First-principles data

With r2SCAN+rVV10, we obtain for the reaction Hf-O + HCl → Hf-Cl + H-O of one molecule with one Hf-O bond in amorphous Hf2Si2O5N2 (at one 2.22 Å bond picked as typical, with the attacked Hf bonded to 4 O and 2 N, and the leaving O to 1 Si and 2 Hf at angles of 93° and 135° to the bond, before the molecule comes) (remark: a learned potential made the glass) a Bader charge of the attacked Hf of 2.60 e and a Bader charge of the leaving O of -1.51 e.